DFT results

ScPtCuSn (F-43m); r²SCAN; states at the Fermi level 0.32 per eV per atom
Mg7Au2In (I4/mmm); r²SCAN; mean Bader basin volume (Mg) 8.2 Å³; mean Bader basin volume (Au) 53.0 Å³; mean Bader basin volume (In) 54.1 Å³
CuZnSb2 (P-3m1); r²SCAN; states at the Fermi level 0.44 per eV per atom
AgIn$_5$Se$_8$ (P$\bar{4}$2m, tetragonal); r2SCAN+rVV10; elastic constant (C11) 49.2 GPa; elastic constant (C12) 34.6 GPa; elastic constant (C13) 25.2 GPa; elastic constant (C33) 41.2 GPa; elastic constant (C44) 19.0 GPa; elastic constant (C66) 29.2 GPa